{"formula": "rutile TiO2 with 2 Al for Ti and 1 O vacancy in 16 formula units", "case": "lowest arrangement found, (110) film clamped to the lattice of SnO2, space group P1, the ideal rutile cell's axes a ≤ b", "xc": "PBEsol on r2SCAN+rVV10 geometries", "remark": "not checked against measurements; the rutile cell can't hold a distortion that may lower it; for one orientation of the dopants", "average BEC of O along a [e]": -2.52, "mean Born effective charge Z*bb of O [e]": -2.54, "average Born effective charge of O along the c axis [e]": -2.91}
{"formula": "Ti2AlC", "sg": "P63/mmc, #194", "case": "Si(C) defect", "xc": "DFT-r2SCAN", "remark": "not checked against measurements", "Si impurity formation energy, referenced to bulk Si and diamond [eV]": 3.82}
{"formula": "amorphous InGaZnO4 (a-InGaZnO4)", "case": "O atom (bonded to 1 In, 1 Ga and 1 Zn; 3.11 Å from the defect) at an O vacancy holding two H (charge +2; as one H on metal and a hydroxyl; the missing O was bonded to 3 In; nearest metals In at 2.0 Å, In at 2.1 Å, In at 2.3 Å, Zn at 3.1 Å and In at 3.2 Å)", "xc": "LAK on r2SCAN geometries", "remark": "such values missed their lab check; a learned potential made the glass", "C_Q(¹⁷O) [MHz]": 4.17}
{"formula": "amorphous Si3N4 with 4.3×10¹⁴ cm⁻² NH2 and 4.3×10¹⁴ cm⁻² NH", "case": "reaction [CHO2]* + Mo(CO)6 → [CHO2]Mo(CO)5* + CO at a full inhibitor layer of HCOOH (bound by HCOOH + NH2* → CHO2* + NH3; 4.3 per nm²), 1.16 nm² of surface per supercell", "xc": "HSE06-D3(BJ)//r2SCAN+rVV10", "remark": "not checked against measurements; its edge-sharing tetrahedra may be unusually reactive; one patch of a glass that a learned potential made; the separated products may be too high; the slab has a lower form", "E(separated products) − E(separated reactants) [eV]": 0.48}
{"formula": "[Sn(C6H5O7)(H2O)]- in aqueous media", "case": "seesaw, singlet, ligand bound by 1 alcohol O and 2 carboxyl O, protonated at carboxyl O; ligand, in any protonation state: citrate", "xc": "ωB97M-V/SMD//B3LYP-D4 with 12 explicit outer waters", "total IAO charge on the outer water molecules [e]": -0.33}
{"formula": "gas-phase dissociation RhCp(N2)⁺ → RhCp⁺ + N2", "xc": "ωB97M-V//ωB97X-D3(BJ)", "remark": "not checked against measurements", "fragmentation energy at 0 K [eV]": 0.79}
{"formula": "gas-phase dissociative electron attachment e⁻ + MgMe(NH2) → MgMe⁻ + NH2", "xc": "PBE0-D3(BJ)//ωB97X-D3(BJ)", "remark": "not checked against measurements", "thermochemical onset at 0 K [eV]": 2.58}
{"formula": "the second transition state in the aqueous cleavage of the Si-O bond of Si(OH)3-OSiH3 (a cluster model of SiO2) by NH3", "case": "3 further explicit waters, etchant at 1 mol/L, associative path; at this point: Si-O breaks", "xc": "B3LYP-D4/C-PCM", "d(Si–O) for the bond to the leaving group [Å]": 2.583, "magnitude of the imaginary frequency ν‡ [1/cm]": 132}
{"formula": "amorphous GeO2", "case": "reaction Ge-O + H2O → Ge-OH + H-O of one molecule with one Ge-O bond, at one 1.75 Å bond picked as typical, with the attacked Ge bonded to 4 O, and the leaving O to 2 Ge at an angle of 132° to the bond", "xc": "PBE0-D3(BJ) on r2SCAN+rVV10 geometries", "remark": "the same calculation in r2SCAN+rVV10 missed its lab check on reaction energies; a learned potential made the glass; the attacked bond doesn't fully break", "ΔrE relative to the infinitely separated molecule and glass, negative if exoergic [eV]": 0.30}
{"formula": "amorphous In2O3 (a-In2O3)", "case": "O atom (bonded to 4 In; 2.93 Å from the defect) at an O vacancy holding one H (charge -1; as H on metal; the missing O was bonded to 3 In; nearest metals In at 1.8 Å, In at 1.9 Å, In at 2.2 Å, In at 3.5 Å and In at 3.5 Å)", "xc": "DFT-r2SCAN", "remark": "such values missed their lab check; a learned potential made the glass; it may ionize in a larger cell; metals trap two of the electrons, and in HSE06 such forms are almost never as stable as charge +1", "C_Q(¹⁷O) [MHz]": -1.04, "EFG asymmetry parameter η": 0.60}
{"formula": "a free-standing (100) film of 2 cation layers cut from cubic (Fm-3m) HfO2", "case": "bare, held to its symmetry", "xc": "HSE06 on r2SCAN+rVV10 geometries", "remark": "not checked against measurements", "E_rel of the parent crystal (reference: bulk monoclinic P21/c) [meV per cation]": 237.2}
{"formula": "GaAs", "sg": "F-43m", "case": "ordered alloy with B on 1 of 8 Ga sites, neutral Ga7BAs8 cell of symmetry F-43m, in shear on (111) along [11-2], other stresses relaxed", "xc": "DFT-r2SCAN", "E_strain at shear strain γ = 42% [meV per atom]": 287.0}
{"formula": "beta-Ga2O3", "sg": "C2/m", "case": "As on O's site, threefold (two tetrahedral Ga neighbors) O site, charge +1", "xc": "DFT-r2SCAN", "distance between As and its nearest O neighbour [Å]": 1.94, "spring constant for stretching between arsenic and the closest oxygen atom [eV/Å²]": 8.0, "nearest-neighbor As–Ga distance (3 Ga atoms) [Å]": 2.28, "As–Ga stretching force constant for the 3 nearest Ga neighbors [eV/Å²]": 13.0}
{"formula": "gas-phase reaction MoOCl4 + Si(OH)(CH3)(OSiH3)2 → Mo(OSi(CH3)(OSiH3)2)(OH)Cl4", "case": "second reactant: a molecular model of a silanol beside a methyl; surface modeled: a low-k organosilicate", "xc": "ωB97X-D3(BJ)", "first reactant's Hirshfeld charge on molybdenum [e]": 0.82, "H–O interatomic distance for the bond undergoing reaction in the second reactant [Å]": 0.96, "Mayer bond order of the reacting H-O bond in the second reactant": 0.93}
{"formula": "amorphous SiBCN (hydrogen content 8 at.%, cell composition Si28B24N54C8H10)", "case": "reaction B-C + H2 → B-H + H-C of one molecule with one B-C bond, single site chosen for low TS energy, bond length: 1.72 Å, attacked B coordination: 1 N + 2 C, leaving C coordination: 4 B, angles to the bond at that C: 87°, 109°, 119°", "xc": "r2SCAN on r2SCAN+rVV10 geometries", "remark": "the same calculation in r2SCAN+rVV10 missed its lab check on reaction energies; the glass is a bond-switching model; this glass's gap and easiest reactions may be those of defects", "ΔrE relative to the infinitely separated molecule and glass, negative if exoergic [eV]": -0.89}
{"formula": "wurtzite AlN with Sc on 50% of the cation sites, with the dopants filling whole columns along c", "case": "stress-free, Al24Sc24N48 cell", "xc": "r2SCAN+rVV10", "Al effective coordination number": 4.0, "mean interatomic distance from Al to its bonded neighbors [Å]": 1.907, "Sc effective coordination number": 4.0, "mean interatomic distance from Sc to its bonded neighbors [Å]": 2.094, "N effective coordination number": 3.7, "mean interatomic distance from N to its bonded neighbors [Å]": 1.979}
{"formula": "gas-phase ligand exchange between Ir(acac)(CO)2 and SiCl4 forming IrCl(CO)2 and SiCl3OC(CH3)(CHC(CH3)(O))", "case": "acac: acetylacetonate", "xc": "transition-state theory with Eckart tunneling on r2SCAN-D4//ωB97X-D3(BJ)", "remark": "not checked against measurements", "log10 k at 100 °C (high-pressure limit, k in cm³ molecule⁻¹ s⁻¹)": -29.8, "log10 k at 200 °C (high-pressure limit, k in cm³ molecule⁻¹ s⁻¹)": -26.8, "log10 k at 300 °C (high-pressure limit, k in cm³ molecule⁻¹ s⁻¹)": -24.8, "log10 k at 400 °C (high-pressure limit, k in cm³ molecule⁻¹ s⁻¹)": -23.4}
{"formula": "p(2×2) asymmetric-dimer phase of bare Ge(100)", "case": "band of the Hf-Cl stretch of Cl bonded to Ge and Hf (one mode per cell) at the reacting site after the step HfCl4 → HfCl3* + Cl*, computational cell 1.3 nm² in area", "xc": "r2SCAN+rVV10", "remark": "the product may have lower forms", "band position (harmonic approximation) [1/cm]": 304}
{"formula": "a 5-layer stack of WS2 in AbA BcB CbC BcB CaC stacking", "case": "sites lettered from the bottom, anions in capitals", "xc": "HSE06 on r2SCAN+rVV10 geometries", "remark": "not checked against measurements", "computed band gap [eV]": 1.68}
{"formula": "2H-molybdenum(IV) selenide", "case": "La(Mo) defect", "xc": "r2SCAN+rVV10 with HSE06 band edges", "remark": "less sure for a partly filled d or f shell; a charge may not be stable; this method missed its lab check", "(2−/3−) charge transition level above the VBM [eV]": 1.20, "(2−/3−) charge transition level below the CBM [eV]": 0.20}
{"formula": "OH-terminated a-MoO3 (4.1 OH/nm²) as a model for molybdenum native oxide", "case": "reaction Hf(NMe2)4 → Hf(NMe2)3* + NMe2* (Hf(NMe2)4 = tetrakis(dimethylamido)hafnium), 1.46 nm² supercell, gas pressure 10 Pa", "xc": "transition-state theory on rev-vdW-DF2//r2SCAN+rVV10", "remark": "this method missed its lab check on sticking probabilities; an electron probably moves on adsorption; from a constrained structure, not a true saddle; one patch of a glass that a learned potential made; with estimated vibrations", "log10[k(250 °C)/s⁻¹] for the adsorbed precursor state reacting": 5.5}
{"formula": "Ge-H oxidation of Ge(GeH3)F2-H (Ge cluster model) by H2O2(aq)", "case": "3 more waters included explicitly, 1 mol dm⁻³ etchant, oxidation proceeds stepwise", "xc": "ωB97M-V/SMD//B3LYP-D4", "remark": "this method missed its lab check; in ωB97M-V/SMD it lies below a neighboring minimum, so is no barrier from that side", "free energy of TS1 with respect to the isolated reactants at 25 °C (Ge–O formation with 2 H transfers) [kJ mol⁻¹]": 49.8}
{"formula": "Mo5Si3 (pentamolybdenum trisilicide)", "sg": "I4/mcm, #140", "case": "off-center N on Si's site, Si-8h site", "xc": "r2SCAN + defect scattering theory", "remark": "not checked against measurements", "direction-averaged residual resistivity per atomic percent in the dilute limit [μΩ cm per at.%]": 42.0, "a-axis residual resistivity per atomic percent in the dilute limit [μΩ cm per at.%]": 39.0, "c-axis residual resistivity per atomic percent in the dilute limit [μΩ cm per at.%]": 48.0}
{"formula": "cleavage of the Si–N bond of the silicon nitride cluster model Si(NH2)F2-NHSiH3 by HF in aqueous solution", "case": "plus 3 explicit H2O, etchant conc. 1 M, proceeding associatively", "xc": "B3LYP-D4/C-PCM", "remark": "this method missed its lab check; ωB97M-V's Si-N barriers are far below those from measured etch rates", "Gibbs free energy increase at 25 °C between the two points that define the ωB97M-V barrier [kJ mol⁻¹]": 42.1}
{"formula": "gas-phase reaction YCp2Br → YCp2 + Br", "xc": "CCSD(T)//PBE0-D3(BJ)", "remark": "not checked against measurements; the program warned about an electronic state", "enthalpy of bond dissociation at 298 K [kJ mol⁻¹]": 477.8}
{"formula": "Hf(OEt)4 adsorbed on Mo(110), with half a layer of O in threefold hollows (2×1)", "case": "intact molecule, surface coverage 0.55 nm^-2", "xc": "r2SCAN+rVV10", "surface deformation energy [eV]": 0.78, "adsorbate preparation energy [eV]": 1.67, "interaction energy between the deformed adsorbate and the deformed surface [eV]": -5.63, "adsorption energy contribution from nonlocal vdW correlation [eV]": -1.20}
{"formula": "gas-phase reaction SeH(hmds) → Se + SiMe3(NHSiMe3)", "case": "hmds: bis(trimethylsilyl)amido", "xc": "ωB97M(2)//PBE0-D3(BJ)", "remark": "not checked against measurements", "heat of reaction at 298 K (ΔH, negative if exothermic) [kJ mol⁻¹]": 113.9}
{"formula": "Cu5As2", "sg": "Ibam, #72", "case": "crystal structure from r2SCAN, cell edges c, a, b in order of increasing length", "xc": "LAK + Boltzmann transport with a constant relaxation time", "remark": "the same calculation in r2SCAN missed its lab check on Hall coefficients for a constant mean free path", "295 K ordinary Hall coeff. (low field, B along a, − for electrons, + for holes) [×10⁻¹⁰ m³/C]": 0.810, "ordinary Hall effect (OHE) coefficient in a weak b-axis magnetic field at 295 K (negative for electrons) [×10⁻¹⁰ m³/C]": 0.656, "295 K low-field ordinary Hall coefficient (B along c, electrons negative, holes positive) [×10⁻¹⁰ m³/C]": 1.51, "ordinary Hall effect (OHE) coefficient averaged over orientations at 295 K (weak field, negative for electrons) [×10⁻¹⁰ m³/C]": 0.994}
{"formula": "amorphous In-Zn-O with In:Zn = 1:5", "case": "O atom (bonded to 4 Zn; 3.52 Å from the defect) at an O vacancy holding one H (charge +1; as H on metal; the missing O was bonded to 1 In and 3 Zn; nearest metals Zn at 1.9 Å, Zn at 2.0 Å, In at 2.4 Å, Zn at 2.8 Å and Zn at 3.1 Å)", "xc": "LAK on r2SCAN geometries", "remark": "such values missed their lab check; a learned potential made the glass", "C_Q(¹⁷O) [MHz]": -2.69}
{"formula": "amorphous In-Zn-O with In:Zn = 1:1", "case": "O atom (bonded to 4 In; 3.69 Å from the defect) at an O vacancy holding two H (charge +2; as one H on metal and a hydroxyl; the missing O was bonded to 3 In and 1 Zn; nearest metals Zn at 1.9 Å, In at 2.2 Å, In at 2.2 Å, In at 2.7 Å and Zn at 3.3 Å)", "xc": "LAK on r2SCAN geometries", "remark": "such values missed their lab check; a learned potential made the glass; the structure isn't a minimum in HSE06", "C_Q(¹⁷O) [MHz]": 5.83}
{"formula": "gaseous ClOF", "case": "name: fluorooxochlorine", "xc": "binary-encounter-Bethe (BEB) theory on Hartree-Fock orbitals with an ωB97M-V threshold", "remark": "not checked against measurements", "total ionisation cross section σ_ion for 100 eV electrons [Å²]": 5.06, "total ionisation cross section σ_ion for 200 eV electrons [Å²]": 4.45, "total ionisation cross section σ_ion for 500 eV electrons [Å²]": 2.84, "total ionisation cross section σ_ion for 1000 eV electrons [Å²]": 1.78}
{"formula": "the reaction Al(CH3CH(CH2)CH3)2F* → Al(CH3CH(CH2)CH3)F* + CH3CH(CH2)CH3* on Al-terminated Al3Ta(110)", "xc": "r2SCAN+rVV10//rev-vdW-DF2", "remark": "this method puts whole depositions too far uphill", "reaction energy relative to isolated adsorbed species, without coadsorbate interactions [eV]": 0.37}